Experiment gives SbTeI (orthorhombic) a density of 5.96 g/cm³ (X-ray density). trigonal antimony telluroiodide (P3m1, no. 156) was studied in r2SCAN+D4, where its density equals 5.64 g/cm^3. Within r2SCAN, the (100) surface of Mn6Co5Ge (Imm2) is found to have an E_vac − E_F of 4.5 eV.